Calculated properties

With MACE-MPA-0 (machine-learned potential), we obtain for Y2Pt3Zn (R-3m) a G_Hill of 46.60 GPa, an aggregate Young's modulus Y (VRH) of 125.0 GPa, an elastic stiffness constant C11 of 222.4 GPa, an elastic stiffness constant C12 of 88.37 GPa, an elastic stiffness constant C13 of 89.08 GPa and an elastic stiffness constant C33 of 204.9 GPa.
With SevenNet-l3i5 (machine-learned potential), we obtain for TaWTi2Si4 (Pmm2) a G_Hill of 62.77 GPa, an aggregate Young's modulus Y (VRH) of 165.4 GPa, a Poisson's ratio (Voigt–Reuss–Hill average) of 0.318, a longitudinal sound velocity v_l (polycrystalline) of 5.485 km s⁻¹, a polycrystalline transverse sound velocity of 2.835 km s⁻¹ and a Debye temperature (elastic) of 381.3 K.
With rVV10, we obtain for Sc2Si4O11 (P-1) a G_Hill of 29.27 GPa, an aggregate Young's modulus Y (VRH) of 76.45 GPa and a Poisson's ratio (Voigt–Reuss–Hill average) of 0.306.
With GGA-PBEsol, we obtain for InGa2Sb3 (C2/m) a G_Hill of 23.89 GPa, an aggregate Young's modulus Y (VRH) of 61.03 GPa, a Poisson's ratio (Voigt–Reuss–Hill average) of 0.277, a Vickers hardness H_V from an empirical formula of 3.608 GPa, a longitudinal sound velocity v_l (polycrystalline) of 3.728 km s⁻¹ and a polycrystalline transverse sound velocity of 2.070 km s⁻¹.
With SevenNet-0 (machine-learned potential), we obtain for Hf2ZrCu (P4/mmm) a G_Hill of 20.22 GPa, an aggregate Young's modulus Y (VRH) of 57.52 GPa, an elastic stiffness constant C11 of 145.8 GPa, an elastic stiffness constant C12 of 109.8 GPa, an elastic stiffness constant C13 of 112.8 GPa and an elastic stiffness constant C33 of 147.0 GPa.
With PET-OMat-S (machine-learned potential), we obtain for Fe2Zn2OS3 (C222) a G_Hill of 14.02 GPa, an aggregate Young's modulus Y (VRH) of 39.82 GPa, a maximum zone-centre vibrational frequency of the computational cell of 407.1 cm^-1, a Poisson's ratio (Voigt–Reuss–Hill average) of 0.420, a longitudinal sound velocity v_l (polycrystalline) of 4.751 km s⁻¹ and a polycrystalline transverse sound velocity of 1.761 km s⁻¹.
Calculations on Be2CdHgSe4 (I-4) with PET-OMat-S+D3(BJ) (machine-learned potential) yield a G_Hill of 28.99 GPa, an aggregate Young's modulus Y (VRH) of 75.34 GPa, an elastic stiffness constant C11 of 93.83 GPa, an elastic stiffness constant C12 of 52.57 GPa, an elastic stiffness constant C13 of 49.28 GPa and an elastic stiffness constant C33 of 76.86 GPa.
With PET-OMat-S (machine-learned potential), we obtain for TiNbSnC (P-6m2) a G_Hill of 87.05 GPa, an aggregate Young's modulus Y (VRH) of 217.8 GPa, an elastic stiffness constant C11 of 245.3 GPa, an elastic stiffness constant C12 of 79.96 GPa, an elastic stiffness constant C13 of 101.4 GPa and an elastic stiffness constant C33 of 260.0 GPa.
With GGA-PBEsol, we obtain for BeZn5S3Te3 (P3m1) a G_Hill of 29.52 GPa, an aggregate Young's modulus Y (VRH) of 76.47 GPa, an elastic stiffness constant C11 of 103.1 GPa, an elastic stiffness constant C12 of 42.50 GPa and an elastic stiffness constant C13 of 34.76 GPa.
Calculations on Al2SiS (I-42d) with PET-MAD-S 1.6 (machine-learned potential) yield a G_Hill of 34.18 GPa, an aggregate Young's modulus Y (VRH) of 88.42 GPa, an elastic stiffness constant C11 of 97.67 GPa, an elastic stiffness constant C12 of 60.81 GPa, an elastic stiffness constant C13 of 53.83 GPa and an elastic stiffness constant C33 of 110.5 GPa.
With r²SCAN, we obtain for Gd3Cu2AgO6 (C2/m) a G_Hill of 30.78 GPa, an aggregate Young's modulus Y (VRH) of 84.99 GPa, a maximum zone-centre vibrational frequency of the computational cell of 645.8 cm^-1, a maximum site-projected spin moment of 6.909 μB, a formation energy referenced to the R-3m phases of GdCuO2 and GdAgO2 of 12.61 meV per atom and a Poisson's ratio (Voigt–Reuss–Hill average) of 0.381.
With SevenNet-l3i5 (machine-learned potential), we obtain for Sn5Se7 (C2/m) a G_Hill of 12.37 GPa, an aggregate Young's modulus Y (VRH) of 31.23 GPa, a Poisson's ratio (Voigt–Reuss–Hill average) of 0.262, a longitudinal sound velocity v_l (polycrystalline) of 2.619 km s⁻¹, a polycrystalline transverse sound velocity of 1.487 km s⁻¹ and a Debye temperature (elastic) of 161.4 K.
Calculations on Pd3Al (P63/mmc) with EAM (force field) yield a G_Hill of 39.82 GPa, an aggregate Young's modulus Y (VRH) of 109.5 GPa, an elastic stiffness constant C11 of 218.8 GPa, an elastic stiffness constant C12 of 129.7 GPa, an elastic stiffness constant C13 of 99.49 GPa and an elastic stiffness constant C33 of 222.2 GPa.
Calculations on K3La3S3TeSe2 (Cm) with MACE-MPA-0 (machine-learned potential) yield a G_Hill of 17.92 GPa, an aggregate Young's modulus Y (VRH) of 44.61 GPa, a maximum zone-centre vibrational frequency of the computational cell of 204.5 cm^-1, a formation energy referenced to the R3m phases of KLaSSe and KLaSTe of 4.354 meV per atom, a Poisson's ratio (Voigt–Reuss–Hill average) of 0.245 and a longitudinal sound velocity v_l (polycrystalline) of 3.682 km s⁻¹.
Calculations on Ge3SnO8 (P2/m) with r²SCAN yield a G_Hill of 131.9 GPa, an aggregate Young's modulus Y (VRH) of 334.5 GPa, a Poisson's ratio (Voigt–Reuss–Hill average) of 0.268, a longitudinal sound velocity v_l (polycrystalline) of 8.057 km s⁻¹ and a polycrystalline transverse sound velocity of 4.533 km s⁻¹.
With MACE-MPA-0 (machine-learned potential), we obtain for MnCo2Sn4 (R-3m) a G_Hill of 15.05 GPa, an aggregate Young's modulus Y (VRH) of 42.34 GPa, an elastic stiffness constant C11 of 88.59 GPa, an elastic stiffness constant C12 of 77.04 GPa, an elastic stiffness constant C13 of 55.53 GPa and an elastic stiffness constant C33 of 126.6 GPa.